Simulation summary

CsV$_{2}$HS$_{2}$ in P$\bar{3}$m1, #164
functional: r2SCAN+rVV10
net magnetic moment μ: 0.00 μB per atom